Computed values

Compound, Case, Functional, Remark, Result
Si2N• center near the Si₃N₄/Si(001) interface, 4.1 Å into the a-Si₃N₄ from interface 2, HISS, one site in one model; shallow levels aren't counted, stable charge q for EV ≤ EF ≤ EC of Si -1 e
gas-phase dissociation CuCp(OH2) → Cu(OH2) + Cp, -, PBE0-D3(BJ)//ωB97X-D3(BJ), not checked against measurements, BDE(0 K) 2.81 eV